| crystal | space group | system | method | remark | volume per atom [A^3/atom] |
|---|---|---|---|---|---|
| Mo2NiPt | P2/m | 2 + 2 superlattice | EAM (force field) | doubtful: it relaxed to a cell whose proportions differ from the given one's by over 8% | 14.9 |
| ZrCuSiP | P4/nmm | - | r2SCAN | - | 15.2 |
| MoW$_3$ | Immm | - | PET-OMat-S (machine-learned potential) | - | 16.1 |
| inverse perovskite Sr$_3$SnO | - | - | PBEsol | - | 26.5 |